Simulation summary

With SevenNet-l3i5 (machine-learned potential), we obtain for monoclinic Sb₄As₂S₃ in C2/m (remark: doubtful: it relaxed to a cell whose proportions differ from the given one's by over 8%) a volume of 28.3 Å³ per atom.

Calculations on Fe2Pt2Ni3 in C2/m with GGA-PBEsol yield a volume of 12.3 Å³ per atom.